At the r2SCAN+rVV10 with HSE06 band edges level, a bcc W (110)/YPO4 (100) Schottky contact, coincidence cell 2 (remark: this method failed a lab check: a barrier's change between two metals on one substrate) shows an n-SBH of 3.21 eV and a p-SBH of 4.66 eV.
At the r2SCAN+rVV10 with HSE06 band edges level, PtS2/SnS bilayer (remark: this method failed a lab check: barrier for holes) shows a VBM of SnS relative to PtS2 of 1.42 eV.
According to r²SCAN, IrO2 on SiGe(001) has an interfacial energy γ of -3.68 J/m2.
According to r2SCAN+rVV10 with HSE06 band edges, PtO2/WSeS bilayer (remark: this method failed a lab check: barrier for holes) has a VBM of WSeS relative to PtO2 of 2.26 eV.